First-principles data

| formula | space group | case | theory | remark | result |
|---|---|---|---|---|---|
| −3.0% biaxially strained clean GaN(10-10) | - | neutral In atom on Ga's site, surface cell area 1.24 nm² | ωB97M-V//r2SCAN+rVV10 | r2SCAN+rVV10 missed its lab check | segregation energy from the sixth atomic layer to the top atomic layer (negative if favourable) -0.33 eV; segregation energy from the sixth atomic layer to the second atomic layer (negative if favourable) 0.06 eV; segregation energy from the sixth atomic layer to the third atomic layer (negative if favourable) -0.10 eV; segregation energy from the sixth atomic layer to the fourth atomic layer (negative if favourable) -0.01 eV |
| gas-phase reaction SiH3(NiPr2) + NH3 → SiH2(NH2)(NiPr2) + H2 | - | - | transition-state theory on r2SCAN-D4//PBE0-D3(BJ) | not checked against measurements; the barrier from the reactants' complex may be much higher | log10 of the rate per molecule in s⁻¹ under 100 Pa of the co-reactant (200 °C) -13.6; log10 of the rate per molecule in s⁻¹ under 100 Pa of the co-reactant (300 °C) -10.9; log10 of the rate per molecule in s⁻¹ under 100 Pa of the co-reactant (400 °C) -9.0 |
| zincblende Ge0.5Si0.5 | - | Mn(Ge), ordered structure, neutral charge state, 3 unpaired electrons | HSE06 (partly with r2SCAN force constants) + T-matrix and Boltzmann transport | the same calculation in r2SCAN missed its lab check; leaves out scattering by the defect's spin or reorientation; rough, as its electronic state depends on the k-points; the real, disordered material conducts heat much less well | threshold defect concentration (lowering the lattice thermal conductivity at 300 K by 10%) 6.1e+17 cm⁻³; threshold defect concentration (lowering the lattice thermal conductivity at 300 K by 50%) 1.5e+19 cm⁻³ |
| gas-phase dissociative ionization e⁻ + InMeF(dmp) → InMeF⁺ + dmp + 2 e⁻ | - | dmp: 3-dimethylaminopropyl | ωB97M-V//ωB97X-D3(BJ) | not checked against measurements | thermochemical threshold energy at 0 K 10.54 eV |
| reaction CF3CF=CHF(g) + e⁻ → CF3CCHF(g) + F⁺(g) + 2e⁻ | - | parent molecule: (Z)-1,2,3,3,3-pentafluoropropene | CCSD(T)//ωB97X-D3(BJ) | - | thermochemical threshold energy at 0 K 22.52 eV |
| beta-Si3N4 | P63/m | Au on Si's site, net spin 0 μB at charge -1 and 1 μB at charge -2, in a metastable form at charge -1 | HISS | this method missed its lab check | transition level above valence band (-1/-2) 2.45 eV; transition level below conduction band (-1/-2) 4.17 eV |
| hafnium oxide | Pca2_1 | V(Hf), M_tot = 0 μ_B at q = 0, M_tot = 1 μ_B at q = -1 | r2SCAN meta-GGA | the same atoms are lower as another defect; a lower electronic state was found; such energies were too low in their lab check | vertical emission energy if radiative (electron capture at charge 0) 0.41 eV; vertical photoionization energy (hole release from charge 0) 4.53 eV |
| bare (0001)-oriented ruthenium surface | - | surface Ru atom (bonded to 9 Ru, and to Cl of the adsorbate; level with the adsorbate-free surface's top heavy atom; one of 3 alike) beside reacted HCl (split into Cl (on Ru) and H (on Ru)), coverage = 0.99/nm2 | r2SCAN ΔSCF on r2SCAN+rVV10 geometries | other products may be lower | core-level Ru 3d5/2 binding energy (from the Fermi level, calibrated to one measured line) 279.73 eV; core-level Ru 3d5/2 binding-energy shift (relative to the substrate's own line) -0.26 eV; initial-state part of the Ru 3d5/2 shift (relative to the substrate's own line) -0.21 eV; final-state (screening) part of the Ru 3d5/2 shift (relative to the substrate's own line) -0.05 eV |
| SiO2 model cluster Si(OSiH3)2(OH)-OH at the second transition state of its silicon–oxygen bond scission by H3PO4 in aqueous medium | - | 3 further explicit waters, etchant at 1 mol/L, associative path; at this point: H transfer | ωB97M-V/SMD//B3LYP-D4 | - | Si-O Wiberg bond order (bond to the leaving group) 0.62; intrinsic atomic orbital charge on the central Si 1.88 e; intrinsic atomic orbital charge on the leaving O -0.80 e |
| gas-phase reaction Y(C5Me5)3 → Y(C5Me5)2 + C5Me5 | - | - | r2SCAN-D4//PBE0-D3(BJ) | not checked against measurements | bond dissociation enthalpy at 298 K 197.4 kJ/mol |
| amorphous 5:1:6 indium-gallium-zinc oxide | - | O atom (bonded to 2 In and 2 Zn; 3.12 Å from the defect) at an O vacancy (charge +2; the missing O was bonded to 1 In and 3 Zn; nearest metals Zn at 1.8 Å, Zn at 2.4 Å, Zn at 2.5 Å, Zn at 2.9 Å and In at 3.2 Å) | r2SCAN meta-GGA | such values missed their lab check; a learned potential made the glass | quadrupole coupling C_Q of ¹⁷O -2.06 MHz; field-gradient asymmetry η 0.21 |
| alpha-Al2O3 | R-3c | vacancy on O's site, neutral, 1e20 defects/cm³, averaged over directions | PBEsol (partly with r2SCAN force constants) + T-matrix and Boltzmann transport | the same calculation in r2SCAN missed its lab check; a lower structure may have been missed; this charge state may not be the stable one | lattice thermal conductivity at 200 K 58.3 W/(m K); lattice thermal conductivity at 400 K 23.3 W/(m K); lattice thermal conductivity at 600 K 15.1 W/(m K) |
| aqueous-phase ligand substitution [La(HO2)(H2O)7]²⁺ + HO2⁻ → [La(HO2)2(H2O)5]⁺ + 2 H2O | - | ligand, in any protonation state: peroxide | r2SCAN-D4/SMD//B3LYP-D4 with no outer waters | the same calculation in ωB97M-V/SMD missed its lab check; the method's mean absolute error on like measurements is 8.8 log units | log10 of the binding constant at 25 °C 9.3 |
| a-InGaZnO4 obtained at a quenching rate of 270 K ps⁻¹ | - | In atom (with a share of the trapped electrons; neighbours O at 2.14, 2.28, 2.29, 2.37 and 2.50 Å; nearest metal Zn at 2.75 Å; 2.65 Å from the defect) at interstitial H (charge -1; as a hydroxyl; nearest metals Zn at 2.4 Å, Ga at 2.4 Å, Ga at 2.5 Å, In at 2.7 Å and Zn at 2.7 Å) | HSE06 ΔSCF on r2SCAN geometries | not checked against measurements; a learned potential made the glass; the structure isn't a minimum in HSE06; it may ionize in a larger cell; metals trap two of the electrons, and in HSE06 such forms are almost never as stable as charge +1; without the cell's charged background, about 0.2 eV higher per unit of positive charge | core-level In 3d binding-energy shift (relative to its element's mean in the defect-free film) -1.08 eV |
| In monomer on bare TiN(100) | - | - | transition-state theory on RPBE with r2SCAN+rVV10's prefactor | the same calculation in r2SCAN+rVV10 missed its lab check on barriers; the program warned about an electronic state | rate per path of hopping in the easiest direction (25 °C) 8.5e+08 s⁻¹; rate per path of hopping in the easiest direction (100 °C) 3.6e+09 s⁻¹; rate per path of hopping in the easiest direction (250 °C) 1.9e+10 s⁻¹; rate per path of hopping in the easiest direction (400 °C) 4.7e+10 s⁻¹ |
| non-crystalline In-Ga oxide of metal composition In:Ga = 2:1 | - | O atom (bonded to 4 In; to 5 In without the defect; 2.92 Å from the defect) at interstitial H (charge -1; as a hydroxyl; nearest metals In at 2.4 Å, In at 2.6 Å, In at 2.7 Å, In at 2.8 Å and Ga at 3.1 Å) | LAK on r2SCAN geometries | such values missed their lab check; a learned potential made the glass; metals trap two of the electrons, and in HSE06 such forms are almost never as stable as charge +1 | quadrupole coupling C_Q of ¹⁷O -2.35 MHz |
| ordered GeSe0.75S0.25 | P-1 | C(i), atomically ordered alloy | r2SCAN+rVV10 with HSE06 band edges | a lower state may be missing; a charge may not be stable | highest stable charge 2 e |
| 2H-tungsten diselenide | - | Bi(W) | DD-RSH-CAM | - | distance from the Bi atom to its nearest neighbour, Se (charge -2) 2.75 Å; displacement of the Bi atom from the lattice site (charge -2) 0.16 Å |
| KTaO3 perovskite | - | (001) film at +1% biaxial strain, space group Amm2, pseudocubic axes a ≤ b, single domain at 0 K and fixed strain | DFT-LDA | the same calculation in r2SCAN+rVV10 missed its lab check; the cell is polar, so this may be a frozen ferroelectric's response; the soft mode is very sensitive to the pseudopotentials | permittivity between fields of ±1 MV/cm (normal to the film) 75.1; polarization induced by 1 MV/cm (normal to the film) 6.56 μC/cm²; energy density stored at 1 MV/cm (normal to the film) 3.16 J/cm³ |
| reaction Pt(CH3)2(Cp)* → Pt(CH3)(Cp)* + CH3* on Si-terminated PtSi(011) (axes b < a < c) | - | - | harmonic transition-state theory on r2SCAN+rVV10//rev-vdW-DF2 | the same calculation in rev-vdW-DF2 missed its lab check on barriers; the surface itself rearranges; the barrier may be far too high, as the path may not begin at the reactant's lowest pose | log10 of the backward rate constant in s⁻¹ (300 °C, per site at unit coverages) -4.9 |
| rutile TiO2/GeO2 (100) superlattice | - | sublayers of 7 and 1 cation planes, respectively, stress-free P2/m structure | r2SCAN+rVV10 | not checked against measurements | share of O in the valence band edge 0.98; share of Ti in the conduction band edge 0.90; share of O in the conduction band edge 0.06 |
| a-SiO2 slab with 4.1 surface OH per nm² | - | reaction O-H* + Hf(MeCp)2Me(OMe) → O-Hf(MeCp)2Me* + MeOH (Hf(MeCp)2Me(OMe) = methoxo(methyl)bis(methylcyclopentadienyl)hafnium) at a full inhibitor layer of bis(dimethylamino)dimethylsilane (bound by SiMe2(NMe2)2 + H* → SiC4H12N* + C2H7N; 2.1 per nm²), less one molecule per cell,, A = 1.45 nm², P = 10 Pa | transition-state theory on optB88-vdW//r2SCAN+rVV10 | not checked against measurements; one patch of a glass that a learned potential made; the reference layer relaxed to a lower form; the slab has a lower form; with estimated vibrations | Arrhenius activation energy of the reaction from the adsorbed state (250 °C) 0.77 eV; log10 of the rate constant of the reaction from the adsorbed state in s⁻¹ (250 °C) 3.7; log10 of the reverse rate constant in s⁻¹ (250 °C) 11.5; log10 of the reaction probability per collision (250 °C) -4.1 |
| bare (111)-oriented silver surface | - | ordered monolayer of the carboxylic acid C9H18O2 (R-COOH → RCOO* + ½ H2, R = octyl), molecular coverage 4.63 nm⁻², 1 per periodic cell | rev-vdW-DF2 | this kind of calculation missed its lab check | monolayer thickness (from the uncoated surface's top atom to the molecules', not counting H) 10.8 Å |
| H⁻ production by DEA to gas-phase BH2(AsH3) with BH(AsH3) as the neutral fragment | - | - | B2GP-PLYP-D3(BJ)//ωB97X-D3(BJ) | not checked against measurements; a ground state's spin is unsure; a species has a lower, rearranged form; the neutral has a lower form | thermochemical threshold energy at 0 K 3.72 eV |
| elementary step acac* + CH3OH* -> Hacac* + CH3O* on the Co(0001) surface | - | Hacac: acetylacetone (enol), acac: acetylacetonate | rev-vdW-DF2 | not checked against measurements | reaction energy (each species adsorbed separately) -0.11 eV |
| the gas-phase protolysis Ir(EtCp)(cod) + HI → Ir(cod)I + EtCpH | - | EtCpH: 1-ethylcyclopentadiene, cod: 1,5-cyclooctadiene | PBE0-D3(BJ)//ωB97X-D3(BJ) | the same calculation in ωB97M-V missed its lab check on activation energies; the saddle lies below the separated products | activation enthalpy at 298 K (from separated reactants, singlet path) 49.1 kJ/mol |
| Ta(CH3)2Cl* dissociation to Ta(CH3)Cl* + CH3* on TaSi2(10-12)-Si | - | - | RPBE//rev-vdW-DF2 | the surface itself rearranges | activation barrier from the adsorbed reactant 0.45 eV |
| EtCpH adsorbed on bare Cu(111) | - | adsorbed as the whole molecule, 1.14 per square nanometre | r2SCAN+rVV10 | - | deformation energy of the surface 0.11 eV; deformation energy of the adsorbate 0.23 eV; interaction energy of the deformed adsorbate and surface -1.41 eV; nonlocal dispersion term of the adsorption energy -0.63 eV |
| Si(110) with a single fluorine atom chemisorbed on each first-layer silicon atom | - | etch step (*Si)SiF3 + HF(g) → *SiH + SiF4(g) (HF breaking the last Si-Si back bond; once the site has reacted with 2 F2), 1.25 nm² supercell | HSE06-D3(BJ)//r2SCAN+rVV10 | not checked against measurements; may include the relief of strain in an etched pit | reaction energy (from the separated reactants to the separated products) -2.44 eV; reaction energy (from the separated reactants to the adsorbed products, before desorption) -2.63 eV; desorption energy of the gaseous product 0.19 eV |
| Al(CH3CH(CH2)CH3)Cl2 adsorbed on Al-terminated Al3Ti(110) | - | - | rev-vdW-DF2 | this method missed its lab check on binding energies | harmonic free energy of adsorption at 10 Pa (200 °C) -0.53 eV; harmonic free energy of adsorption at 10 Pa (300 °C) -0.25 eV; harmonic free energy of adsorption at 10 Pa (400 °C) 0.02 eV |
| Zr-Cu-Ga compound ZrCuGa | P6_3/mmc | - | r2SCAN meta-GGA | not checked against measurements; the lattice has imaginary phonons at 295 K in one or more functionals | share of the projected density of states at the Fermi level (Zr s orbitals) 1 %; share of the projected density of states at the Fermi level (Zr p orbitals) 1 %; share of the projected density of states at the Fermi level (Zr d orbitals) 63 %; share of the projected density of states at the Fermi level (Cu p orbitals) 2 %; share of the projected density of states at the Fermi level (Cu d orbitals) 14 %; share of the projected density of states at the Fermi level (Ga p orbitals) 19 % |
| scandium monosilicide | Cmcm | Sc(i), most favourable hollow-site position identified, excluding dumbbell configurations | RPBE + dilute-defect thermodynamics | not checked against measurements | effective (Arrhenius) formation energy at 300 °C (stoichiometric crystal) 5.58 eV; effective (Arrhenius) formation energy at 300 °C (0.2 at.% excess Sc) 3.64 eV; effective (Arrhenius) formation energy at 300 °C (0.2 at.% excess Si) 6.90 eV |